DFT results

crystal	case	theory	remark	Ru 3d5/2 relative binding energy (substrate line set to zero) [eV]
bare RuAl(110) surface	surface Ru atom (bonded to 6 Al and 4 Ru, and to Si and Br of the adsorbate; 0.2 Å above the adsorbate-free surface's top heavy atom) beside reacted SiBr4 (split into BrSi (on Ru), 2 × Br (on Al and Ru) and Br (on Ru)), areal coverage of 1.00 per square nanometer	PBEsol ΔSCF on r²SCAN+rVV10 geometries	its lab check passed, but had no case like this; other products may be lower	0.38